Calculated properties

Mg1 Ni9 Y2 [R3m, #160], -1.5% (101̄0) biaxial strain by r²SCAN -> calculated energy band gap 0.00 eV
Pt1 S6 V2 [C2/m, #12] by vdW-DF -> electronic density of states near the Fermi level (within about 0.2 eV) 0.180 states/eV per atom
Ba1 Na2 Se4 Si1 [I4̄2m, #121] by HSE -> mean atomic volume 28.2 Å³ per atom
Cl3 I1 In2 K1 Tl1 [Pm, #6] by DFT-LDA -> me* 0.63 mₑ
Mg2 Se4 Sn1 [I4̄2m, #121] by BLYP+D3(BJ) -> me* 0.19 mₑ
fluorite-type PtAl2 [Fm-3m] by HSE -> electronic density of states near the Fermi level (within about 0.2 eV) 0.327 states/eV per atom, mean Fermi velocity ⟨vF⟩ 12.10 10⁵ m/s
Rh2Co8Ni [C2/m] by r2SCAN+rVV10 -> magnetic moment 1.61 μ_B/atom
Mn2 Ni3 [R3̄m, #166], -3.6% (101̄0) biaxial strain by SOGGA11 -> spin polarization near the Fermi level -17.86 %
C1 Hf4 N3 [Cmmm, #65], constrained to the Ti₄CN₃ lattice by GGA-PBEsol -> electronic density of states near the Fermi level (within about 0.2 eV) 0.219 states/eV per atom
K4WO5 [I4], +2% biaxial strain in the (110) plane, other dimensions held by DFT-LDA -> me* 0.65 mₑ
NbSe [P-6m2] by SCAN -> calculated energy band gap 0.00 eV
C7 Si2 Ta5 [R3m, #160] by TM (remark: doubtful: it includes the strain energy of another functional's geometry) -> ΔHf 0.68 eV/atom
Hf1 Pt2 Se8 V1 [P2/m, #10], ferromagnetic (010) planes stacked antiferromagnetically by r2SCAN+D3(BJ) -> spin polarization near the Fermi level 2.93 %
Ge1 Ir3 Ni2 Si4 [Amm2, #38] by r²SCAN -> lattice parameter a 2.783 angstrom, b-axis length 3.647 angstrom, lattice parameter c 27.70 angstrom, volumetric mass density 10.38 g/cc, mean nearest-neighbor separation 2.408 angstrom
Al1 Ga1 N6 Y4 [C2/m, #12] by HSE -> mean Al-site bond distance (CN = 6) 2.203 angstrom
Ge2 Ni2 Np1 [P4/mmm, #123], uniaxial ε_[001] = +1.5%, ε⊥ = 0 by DFT-LDA (remark: doubtful: the result may owe much to the strain of another method's geometry) -> electronic density of states near the Fermi level (within about 0.4 eV) 1.918 states/eV per atom
Ba6 Bi3 Se2 [I4/mmm, #139] by GGA-PBEsol -> electronic density of states near the Fermi level (within about 0.4 eV) 0.315 states/eV per atom
rock-salt RaO by r²SCAN -> polycrystalline Poisson's ratio ν (Hill average) 0.295, polycrystalline longitudinal sound velocity 3.618 km s⁻¹, polycrystalline transverse sound velocity 1.952 km s⁻¹, Debye temperature from elastic wave velocities 226.3 K
N6 Ta5 W3 [C2/m, #12] by HSE -> electronic density of states near the Fermi level (within about 0.4 eV) 0.306 states/eV per atom
Mo2 O8 Pb1 Tl2 [R3̄m, #166] by HSE -> calculated smallest valence-to-conduction band gap at the same k-point 4.346 eV
ordered Hg₀.₂₅Mg₀.₇₅S [R3m, #160] by GAM -> Debye temperature from elastic wave velocities 284.0 K
Cs1 Nb1 O4 Rb2 [Ama2, #40] by revPBE0 (remark: doubtful: it includes the strain energy of another functional's geometry) -> configurational energy (I4̄2m ordering taken as zero) 17.42 meV per atom
Au9 Mn1 Ta2 [P4/mmm, #123] by DFT-LDA -> electronic density of states near the Fermi level (within about 0.4 eV) 1.127 states/eV per atom, spin polarization near the Fermi level -16.73 %, maximum site-projected spin moment 4.217 μ_B
inverse perovskite Yb₃AlC by GGA-PBEsol -> ΔHf 0.13 eV/atom